Within HSE06, a sheet of Ge2Sb2S5 is found to have a CBM depth below vacuum of 4.78 eV. Within PBE, an ultrathin sheet of PtPI (both in-plane lattice constants changed by +4%) (remark: doubtful) is found to have a CBM depth below vacuum of 4.01 eV. Within PBE+D3, an ultrathin sheet of GaSe (gallium selenide) (uniaxial strain of +1% parallel to the shortest primitive vector) is found to have a CBM depth below vacuum of 3.83 eV. An ultrathin sheet of W2SSe3 was studied in PBE (remark: doubtful), where its CBM depth below vacuum equals 3.25 eV. A sheet of InGaSe2 (+2% biaxial strain in its plane) was studied in PBEsol (remark: doubtful), where its CBM depth below vacuum equals 4.64 eV. Within HSE06, an ultrathin sheet of TiPt2S2Se4 (remark: doubtful) is found to have a CBM depth below vacuum of 4.68 eV. Within r2SCAN, an ultrathin sheet of VReSe2S2 (in-plane uniaxial ε = -1%, ⊥ shortest lattice translation) (remark: doubtful) is found to have a CBM depth below vacuum of 4.36 eV. Within PBE+SOC, an ultrathin sheet of MoTe2 (molybdenum ditelluride) is found to have a CBM depth below vacuum of 3.69 eV. A sheet of ScCl3 was studied in PBE, where its CBM depth below vacuum equals 4.28 eV. An ultrathin sheet of Ge2NBr was studied in PBE, where its CBM depth below vacuum equals 4.20 eV. Within PBEsol, an ultrathin sheet of NbReS4 (both in-plane lattice constants changed by +2.4%) is found to have a CBM depth below vacuum of 4.74 eV. An ultrathin sheet of AgInI2 (uniaxial strain of -1.6% parallel to the shortest primitive vector) was studied in HSE06@PBE, where its CBM depth below vacuum equals 3.18 eV. Within PBE, a sheet of SnGeBi4Te8 (remark: doubtful) is found to have a CBM depth below vacuum of 5.03 eV. Within PBEsol, a sheet of WTe2 (+0.8% uniaxial strain in its plane, at right angles to a shortest lattice vector) is found to have a CBM depth below vacuum of 3.59 eV. Within LAK, a sheet of Pt3GeSe4 (remark: doubtful) is found to have a CBM depth below vacuum of 5.13 eV. An ultrathin sheet of HfSe2 (hafnium diselenide) was studied in PBE, where its CBM depth below vacuum equals 4.94 eV. Within HSE06@PBE, an ultrathin sheet of Sn3PbO4 (in-plane uniaxial ε = -1.6%, ⊥ shortest lattice translation) (remark: doubtful) is found to have a CBM depth below vacuum of 2.48 eV. Within PBE, an ultrathin sheet of SnPtSe4 (in-plane uniaxial ε = +2.4%, ⊥ shortest lattice translation) is found to have a CBM depth below vacuum of 4.63 eV. An ultrathin sheet of MoSSe was studied in LDA (remark: doubtful), where its CBM depth below vacuum equals 4.49 eV. Within MS2, a sheet of WMoSe4 is found to have a CBM depth below vacuum of 3.82 eV. An ultrathin sheet of HfPtS2Se2 was studied in HSE06, where its CBM depth below vacuum equals 4.73 eV. Within PBEsol, an ultrathin sheet of HfSn3Se8 (both in-plane lattice constants changed by +2%) is found to have a CBM depth below vacuum of 5.90 eV. Within LDA+U, an ultrathin sheet of AuCuO4Br2 is found to have a CBM depth below vacuum of 6.14 eV. Within PBE, an ultrathin sheet of W2Se3Te (uniaxial strain of +2.25% in the sheet plane, transverse to the shortest primitive vector, no Poisson relaxation) (remark: doubtful) is found to have a CBM depth below vacuum of 3.93 eV. Within r2SCAN, an ultrathin sheet of CdF2 (cadmium fluoride) (ε_xx = +3.2%, other strain components zero, x ∥ shortest lattice vector) is found to have a CBM depth below vacuum of 4.51 eV. An ultrathin sheet of PbI2 (lead iodide) (both in-plane lattice constants changed by -1%) was studied in PBE+D3(BJ), where its CBM depth below vacuum equals 3.68 eV. An ultrathin sheet of ScGe2SbSe5 was studied in HSE06 (remark: doubtful), where its CBM depth below vacuum equals 4.04 eV. Within HSE06@PBE, an ultrathin sheet of GeS (germanium monosulfide) is found to have a CBM depth below vacuum of 3.12 eV. Within PBE, an ultrathin sheet of GeTiO3 is found to have a CBM depth below vacuum of 3.90 eV. An ultrathin sheet of InTe (indium monotelluride) was studied in PBE, where its CBM depth below vacuum equals 4.02 eV. A sheet of InGaS2 was studied in PBE (remark: doubtful), where its CBM depth below vacuum equals 4.27 eV. Within r2SCAN, an ultrathin sheet of CdI2 (cadmium iodide) is found to have a CBM depth below vacuum of 3.64 eV.